First-principles data

crystal, space group, theory, Ga3P2N–Ga3As2N mixing energy (Cmc21 endmembers as reference) [meV per atom]
Ga6AsP3N2, P1, DFT (LDA), 2.522